First-principles data

## TiN in Fm-3m, step along [011] on the (100) surface, unreconstructed, one layer high
DFT-PBEsol results
remark: the same calculation in r2SCAN+rVV10 missed its lab check
ratio of step energies (this one's per length to that of the step along [010]): 1.49
step formation energy per length (extrapolated to an isolated step from terraces 4.5 to 13.4 Å wide): 349.2 meV/Å

## Ir in Fm-3m, open step along [11-2] on the (111) surface, unreconstructed, one layer high
r²SCAN+rVV10 on rescaled PBEsol geometries results
remark: this method missed its lab check
ratio of step energies (this one's per length to that of the B step (close-packed, with a triangular microfacet)): 1.26
step formation energy per length (extrapolated to an isolated step from terraces 5.4 to 13.6 Å wide): 292.3 meV/Å

## aluminium in No. 225, close-packed step with a triangular microfacet (type B) between (111) terraces, unreconstructed, one layer high
DFT-PBEsol results
remark: the same calculation in r2SCAN+rVV10 missed its lab check; not converged with the slab's thickness or the k-mesh; not resolved from 1
ratio of step energies (this one's per length to that of the A step (close-packed, with a square microfacet)): 1.04

## copper in No. 225, step running along the [010] direction on the (100) facet, unreconstructed, one layer high
RPBE on rescaled PBEsol geometries results
remark: the same calculation in r2SCAN+rVV10 missed its lab check
ratio of step energies (this one's per length to that of the step along [011]): 1.36
step formation energy per length (extrapolated to an isolated step from terraces 5.4 to 12.5 Å wide): 60.9 meV/Å

## molybdenum in No. 229, step running along the [001] direction on the (110) facet, unreconstructed, one layer high
LDA on rescaled PBEsol geometries results
remark: the same calculation in r2SCAN+rVV10 missed its lab check
ratio of step energies (this one's per length to that of the step along [1-11]): 1.31
step formation energy per length (extrapolated to an isolated step from terraces 4.4 to 13.3 Å wide): 222.5 meV/Å

## RuAl in Pm-3m, step along [010] on the Al-ended (100) surface, unreconstructed, one layer high
DFT-PBEsol results
remark: the same calculation in r2SCAN+rVV10 missed its lab check; not resolved from 1
ratio of step energies (this one's per length to that of the step along [011]): 1.03